When the gas-phase dissociation TaO2I → TaOI + O is calculated with r2SCAN-D4//ωB97X-D3(BJ) (remark: not checked against measurements; a ground state's spin is unsure), the bond dissociation energy at 0 K is 7.08 eV.
We ran r2SCAN-D4//ωB97X-D3(BJ) on the gas-phase dissociation Ru(CO)3(py) → Ru(CO)3 + pyridine (py: pyridine) (remark: not checked against measurements) and found that its bond dissociation energy at 0 K is 1.71 eV.
We ran B2GP-PLYP-D3(BJ)//ωB97X-D3(BJ) on Cl atom loss from gaseous Zr(GeH3)Cl3 to form Zr(GeH3)Cl2 (remark: not checked against measurements) and found that its bond dissociation energy at 0 K is 5.17 eV.
When the gas-phase dissociation GaCl2Br → GaCl2 + Br is calculated with B2GP-PLYP-D3(BJ)//ωB97X-D3(BJ) (remark: not checked against measurements), the bond dissociation energy at 0 K is 3.55 eV.
We ran ωB97M-V//ωB97X-D3(BJ) on Cl atom loss from gaseous MoCl3(NH2) to form MoCl2(NH2) (remark: not checked against measurements) and found that its bond dissociation energy at 0 K is 3.31 eV.
We ran ωB97M-V//ωB97X-D3(BJ) on O atom loss from gaseous HCHO to form CH2 (remark: not checked against measurements) and found that its bond dissociation energy at 0 K is 7.70 eV.
We ran PBE0-D3(BJ)//ωB97X-D3(BJ) on the Ru(CO)2 + PH3 dissociation channel of the isolated Ru(CO)2(PH3) molecule (remark: not checked against measurements) and found that its bond dissociation energy at 0 K is 1.46 eV.
When the gas-phase dissociation SiH3(OH) → SiH2(OH) + H is calculated with ωB97M-V//ωB97X-D3(BJ) (remark: not checked against measurements), the bond dissociation energy at 0 K is 3.95 eV.
We ran ωB97M-V//ωB97X-D3(BJ) on the AlCl + H2O dissociation channel of the isolated AlCl(OH2) molecule (remark: not checked against measurements) and found that its bond dissociation energy at 0 K is 0.31 eV.
We ran PBE0-D3(BJ)//ωB97X-D3(BJ) on the gas-phase dissociation Ti(NHMe)(OMe)3 → Ti(NHMe)(OMe)2 + OCH3 (remark: not checked against measurements) and found that its bond dissociation energy at 0 K is 3.89 eV.
When Cl atom loss from gaseous HfCl2(NH3) to form HfCl(NH3) is calculated with ωB97M-V//ωB97X-D3(BJ) (remark: not checked against measurements; spin-contaminated), the bond dissociation energy at 0 K is 4.96 eV.
We ran r2SCAN-D4//ωB97X-D3(BJ) on the gas-phase dissociation SiF3(NMe2) → SiF3 + NMe2 (remark: not checked against measurements) and found that its bond dissociation energy at 0 K is 4.17 eV.